vdW-DF-C09 gives the Zr-Sc-Rh-In compound Zr₃Sc₃Rh₄In₆ (space group Amm2) a DOS within ~0.4 eV of EF of 0.598 states/eV per atom.

N12 predicts that the Ni-In compound NiIn₅ (space group I4/mcm) (-1.5% (001) biaxial strain) has a DOS within ~0.4 eV of EF of 0.381 states/eV per atom.

DFT (PBEsol) predicts that GeS₂Y₃ (space group C2/c) has a DOS within ~0.4 eV of EF of 0.275 states/eV per atom.

SG4 gives Cu2ZnSnS3Se (space group Cc) a DOS within ~0.4 eV of EF of 0.298 states/eV per atom.

hybrid DFT (HSE06) gives CGe₆Si₆Sn (space group Cm) a DOS within ~0.4 eV of EF of 0.046 states/eV per atom.

HSE06+D3(BJ) gives C20H20F6O4PS12 (space group P-1) (+1.5% uniaxial strain along [010], other dimensions held) a DOS within ~0.4 eV of EF of 0.059 states/eV per atom.

r2SCAN+D3(BJ) gives TiV3Te8 (space group R-3m) (spins up-up-down) a DOS within ~0.4 eV of EF of 0.581 states/eV per atom, a spin polarization P close to the Fermi level of 11.22 %, a largest single-site spin moment (m_max) of 1.575 μB and a ΔE vs. the state converged from a ferromagnetic initial guess of 39.45 meV per V atom.

hybrid DFT (HSE06) predicts that the iron tin silicide Fe₅Sn₂Si (space group Cmmm) (uniaxial [010] strain of -1.5%) (remark: not the ground state; doubtful: the run may have ended in a false, metastable or unconverged electronic or spin state) has a DOS within ~0.4 eV of EF of 0.372 states/eV per atom, a spin polarization P close to the Fermi level of -36.15 % and a largest single-site spin moment (m_max) of 3.072 μB.

DFT (LDA) gives the Co-Pt-Pd compound Co₂PtPd (space group P4/mmm) (spin-unpolarized) a DOS within ~0.4 eV of EF of 2.125 states/eV per atom.

DFT (PBEsol) predicts that the barium chromium nitride Ba₃CrN₃ (space group Cmcm) has a DOS within ~0.4 eV of EF of 0.494 states/eV per atom.

optB86b-vdW gives PuAl2 (space group Cmmm) (remark: doubtful: the average over energy may be far from the value at the Fermi level itself, and can even change the other way) a DOS within ~0.4 eV of EF of 1.772 states/eV per atom.

DFT (r2SCAN) predicts that the chromium sulfide Cr₃S₄ (space group R-3) (at 4 GPa) has a DOS within ~0.4 eV of EF of 0.601 states/eV per atom.

SCAN gives the Zr-In-Cd-Ga compound Zr₈In₄Cd₃Ga (space group I4/mmm) (uniaxial [001] strain of -1.5%) a DOS within ~0.4 eV of EF of 0.672 states/eV per atom.

hybrid DFT (HSE06) gives Hg₃In₂Mg₃TlY₃ (space group Imm2) (sheared by +1.5% between the [010] and [001] axes) a DOS within ~0.4 eV of EF of 0.260 states/eV per atom.

DFT (PBEsol) gives the tantalum titanium niobium carbide Ta₂TiNb₃C₆ (space group P3m1) a DOS within ~0.4 eV of EF of 0.445 states/eV per atom.

DFT (r2SCAN) gives Cu3SbTe4 (space group Fmm2) (I-42m order) a DOS within ~0.4 eV of EF of 0.357 states/eV per atom.

r2SCAN+D3(BJ)-ATM predicts that ordered Mo₀.₂₅W₀.₇₅Te₂ (space group P-1) has a DOS within ~0.4 eV of EF of 0.239 states/eV per atom.

DFT (r2SCAN) predicts that VW4Ge3 (space group I4/mcm) (on the lattice of VW4Si3) has a DOS within ~0.4 eV of EF of 0.470 states/eV per atom.

r2SCAN+rVV10 predicts that the zirconium tantalum selenide Zr₃TaSe₈ (space group R-3m) has a DOS within ~0.4 eV of EF of 0.317 states/eV per atom.

rev-vdW-DF2 predicts that the vanadium silver gold sulfide V₄AgAuS₈ (space group Cm) has a DOS within ~0.4 eV of EF of 0.597 states/eV per atom.

r2SCAN+rVV10 predicts that the Ti-Mo-Al-Ni compound Ti₂Mo₈AlNi (space group P-1) has a DOS within ~0.4 eV of EF of 0.914 states/eV per atom.

HSEsol gives tetragonal Ge₃Nb₅ (at 15 GPa) a DOS within ~0.4 eV of EF of 0.319 states/eV per atom.

DFT (PBEsol) gives the Ta-Ni-Pt compound TaNiPt (space group C2/m) (+2% (001) biaxial strain) a DOS within ~0.4 eV of EF of 0.576 states/eV per atom, a ΔE vs. the undeformed cell of 15.41 meV/atom and a mean in-plane stress (negative in compression) of 8.039 GPa.

DFT (PBEsol) gives the Fe-Ru-Ag compound Fe₂Ru₉Ag (space group P4/mmm) a DOS within ~0.4 eV of EF of 1.152 states/eV per atom, a spin polarization P close to the Fermi level of -4.39 % and a largest single-site spin moment (m_max) of 1.062 μB.